DFT results

Compound; Symmetry; System; Theory; Remark; Result
OsRuSrO6; P312; for T = 300 K; DFT (r2SCAN); -; "upper cut-off frequency enclosing 50% of the integrated spectral thermal conductivity κ(ω) for 100 nm grains 69 cm⁻¹; upper cut-off frequency enclosing 90% of the integrated spectral thermal conductivity κ(ω) for 100 nm grains 200 cm⁻¹"
W2Ca2SrBa3O12; P1; holes; r²SCAN + spin-orbit coupling; -; "Seebeck coefficient S at room temperature and doping concentration 1e+18 cm⁻³ 765 uV/K; Seebeck coefficient S at room temperature and doping concentration 1e+19 cm⁻³ 567 uV/K; Seebeck coefficient S at room temperature and doping concentration 1e+20 cm⁻³ 368 uV/K; Seebeck coefficient S at room temperature and doping concentration 1e+21 cm⁻³ 171 uV/K"
SrS3; Aea2; -; r²SCAN+rVV10 and r²SCAN; -; "electron Fröhlich coupling constant 3.07; polaronic binding energy of a conduction electron 53 meV; electron-polaron mass m_pol 1.7 m0; hole Fröhlich parameter αh 2.60; hole-polaron binding energy Eb 46 meV; polaron-renormalized hole effective mass 1.2 m0"
Cs2N3Br; P4/mbm; -; r²SCAN+rVV10; -; "square root of the c-axis mean-square displacement (MSD) of Cs at 298 K 0.146 Å; u_rms,⊥c(Cs, 298 K) 0.161 Å; square root of the c-axis mean-square displacement (MSD) of N at 298 K 0.177 Å; u_rms,⊥c(N, 298 K) 0.157 Å; square root of the c-axis mean-square displacement (MSD) of Br at 298 K 0.170 Å; u_rms,⊥c(Br, 298 K) 0.155 Å"
wurtzite BeO; P63mc; at 600 K; DFT (r2SCAN); -; "size of cubic forces relative to harmonic forces in per cent for classical thermal motion 17; four-phonon scattering as a percentage of all scattering of heat-carrying phonons 15; coherence contribution to lattice thermal conductivity in percent 0.00"
AgIn3Sb2Te2; P-4m2; -; r²SCAN+rVV10; -; "square root of the c-axis mean-square displacement (MSD) of Ag at 298 K 0.194 Å; u_rms,⊥c(Ag, 298 K) 0.183 Å; square root of the c-axis mean-square displacement (MSD) of In at 298 K 0.134 Å; u_rms,⊥c(In, 298 K) 0.129 Å; square root of the c-axis mean-square displacement (MSD) of Sb at 298 K 0.123 Å; u_rms,⊥c(Sb, 298 K) 0.119 Å"
CuYSrSe3; Cmcm; -; DFT (r2SCAN); -; "vibrational frequency with the highest IR intensity 152 cm⁻¹; IR intensity of the most intense mode 391 km/mol; summed IR intensity ΣI_IR 1393 km/mol; max. polar LO freq. 230 cm⁻¹"
ZrBr; R-3m; holes; HSE06 + spin-orbit coupling; -; (S²σ/τ)_max at T = 600 K subject to abs(S) ≥ 100 μV/K 9.0 ×10¹⁰ W/(m K² s)
CuCo2(PO4)2; P-1; at 300 K; r²SCAN+U; -; "upper cut-off frequency enclosing 50% of the integrated spectral thermal conductivity κ(ω) for 100 nm grains 85 cm⁻¹; upper cut-off frequency enclosing 90% of the integrated spectral thermal conductivity κ(ω) for 100 nm grains 189 cm⁻¹"
Ni5Ba6O15; R32; -; r²SCAN+U; -; "mean phonon frequency ⟨ω⟩ for Ba atoms 106 cm⁻¹; mean phonon frequency ⟨ω⟩ for Ni atoms 320 cm⁻¹; mean phonon frequency ⟨ω⟩ for O atoms 410 cm⁻¹"
Bi2CaTe4; R-3m; holes; HSE06 + spin-orbit coupling; -; "(S²σ/τ)_max at room temperature 3.3 ×10¹⁰ W/(m K² s); (S²σ/τ)_max at T = 600 K 7.1 ×10¹⁰ W/(m K² s); (S²σ/τ)_max at T = 900 K 10 ×10¹⁰ W/(m K² s)"
BiRbO2; C2/c; -; DFT (r2SCAN); without LO-TO splitting; highest phonon wavenumber at q = 0 (without LO–TO splitting) 553 cm⁻¹